HSE06 predicts that Nb2ScK3O8 (space group P-3m1) (fixed K3LuNb2O8 cell) has a theoretical band gap Eg of 5.61 eV. HSE06 gives stannite CdCu2SiTe4 (uniaxial strain ε = -1% along [100]) a theoretical band gap Eg of 1.30 eV. HISS predicts that HgCu2GeS2Te2 (space group C2) (-2% biaxial strain parallel to (010)) has a theoretical band gap Eg of 1.14 eV. HSE12 predicts that GaGe2Bi (space group I-42d) has a theoretical band gap Eg of 0.00 eV. HSE06 predicts that Sn4SrSe2S3 (space group Imm2) has a theoretical band gap Eg of 0.47 eV. DD-r2SCANH+SOC gives SrSeF6 (space group C2/m) a theoretical band gap Eg of 8.53 eV. PBEsol predicts that Fe3LaSr2O9 (space group P-3m1) has a theoretical band gap Eg of 0.00 eV. PBEsol+DMFT predicts that AgCr2BiBr8 (space group I422) (remark: not the ground state) has a theoretical band gap Eg of 1.85 eV.